- initially clean NiSi(010) (Pnma setting, b the shortest axis) after adsorption of 10.6 F/nm², 1.13 nm² supercell: rev-vdW-DF2//r2SCAN+rVV10 (remark: a rebuilt layer, which a real surface needn't reach; the starting surface has a lower form) φ 6.47 eV, change in surface work function compared with the surface before modification 1.60 eV
- water-induced Ga–P bond scission in aqueous Ga(OH)2(H2O)-PH2 (a molecular model of GaP), hydrolysis in pure water, 6 additional explicit water molecules: ωB97M-V/SMD//B3LYP-D4 (remark: this method missed its lab check; includes the metal's uptake of water; the metal may hold too few waters) G(reactant complex) − G(separated reactants) at 25 °C -9.2 kJ/mol, Gibbs energy of the first transition state relative to the separated reactants (2 H transfers, 25 °C) 58.5 kJ/mol, ΔG(intermediate) vs. separated reactants (bond intact, no new ligand on the metal except H2O, 25 °C) 20.9 kJ/mol, ΔG of the product complex vs. separated reactants (25 °C) -14.7 kJ/mol